[DFT-r2SCAN] MnRh3S4 in P-43m: states at the Fermi level = 0.73 per eV per atom
[DFT-r2SCAN] monoclinic CuZr2 in C2/m: states at the Fermi level = 0.93 per eV per atom
[DFT-r2SCAN] ScZrAl2 in P4/mmm: states at the Fermi level = 0.73 per eV per atom
[DFT-r2SCAN] Mg2Ga in Cmcm: states at the Fermi level = 0.34 per eV per atom
[DFT-r2SCAN] Zr2RhAs in Amm2: states at the Fermi level = 0.77 per eV per atom
[DFT-r2SCAN] hexagonal C2PSbZr4 in P-6m2: states at the Fermi level = 0.54 per eV per atom
[DFT-r2SCAN] cubic Mg5Sc3 in Im-3m: states at the Fermi level = 0.67 per eV per atom
[DFT-r2SCAN] tetragonal ordered Sr0.5Ca0.5Ag in P4/mmm: states at the Fermi level = 0.77 per eV per atom
[DFT-r2SCAN] triclinic Ge11P3Si18 in P1: states at the Fermi level = 0.21 per eV per atom
[r²SCAN+rVV10] rhombohedral S3Sb8 in R-3m: states at the Fermi level = 0.053 per eV per atom
[DFT-r2SCAN] monoclinic Nb6O13 in C2/m: states at the Fermi level = 0.35 per eV per atom
[DFT-r2SCAN] monoclinic Cu2IrY2 in C2/c: states at the Fermi level = 0.48 per eV per atom
[DFT-r2SCAN] hexagonal CdEuMg in P-62m: states at the Fermi level = 0.89 per eV per atom
[r²SCAN+rVV10] tetragonal Bi4GaSr2 in I4/mmm: states at the Fermi level = 0.35 per eV per atom
[DFT-r2SCAN] hexagonal CoLaNi in P-6m2: states at the Fermi level = 0.15 per eV per atom
[r²SCAN+rVV10] SrSbF in P21/m: states at the Fermi level = 0.12 per eV per atom
[DFT-r2SCAN] hexagonal InScZr6 in P-6m2: states at the Fermi level = 0.49 per eV per atom
[DFT-r2SCAN] orthorhombic Ge2NiTb3 in Pnma: states at the Fermi level = 0.39 per eV per atom
[DFT-r2SCAN] MnNi5 in Amm2: states at the Fermi level = 0.89 per eV per atom
[DFT-r2SCAN] Th3Si2 in P4/mbm: states at the Fermi level = 0.81 per eV per atom
[DFT-r2SCAN] monoclinic Ga4Pd2Sc3 in C2/m: states at the Fermi level = 0.32 per eV per atom
[DFT-r2SCAN] orthorhombic CaMg2Y2 in Cmcm: states at the Fermi level = 0.83 per eV per atom
[DFT-r2SCAN] rhombohedral Ge2PtSr in R-3m: states at the Fermi level = 0.30 per eV per atom
[DFT-r2SCAN] tetragonal AgAl2Ta in P4/mmm: states at the Fermi level = 0.25 per eV per atom
[DFT-r2SCAN] BaScMgPt2 in I-4m2: states at the Fermi level = 0.44 per eV per atom
[DFT-r2SCAN] AgGaAl2 in C2/c: states at the Fermi level = 0.33 per eV per atom
[DFT-r2SCAN] Cr2RuPt9 in P4/mmm: states at the Fermi level = 1.23 per eV per atom
[r²SCAN+rVV10] AgTe2 in Pnnm: states at the Fermi level = 0.47 per eV per atom
[DFT-r2SCAN] rhombohedral Au15Ca2Pd2 in R-3m: states at the Fermi level = 0.29 per eV per atom
[DFT-r2SCAN] rhombohedral Al2Ni7Sc3 in R-3m: states at the Fermi level = 0.73 per eV per atom
[DFT-r2SCAN] orthorhombic Ca2Cu2Sn in Immm: states at the Fermi level = 0.29 per eV per atom
[DFT-r2SCAN] orthorhombic AlZn2Zr3 in Cmmm: states at the Fermi level = 0.56 per eV per atom